Computed values

| crystal | symmetry | functional | energy offset ΔE to the next same-spin valence band [eV] |
|---|---|---|---|
| LaEuCuO4 | I4mm | DFT-r2SCAN | 0.02 |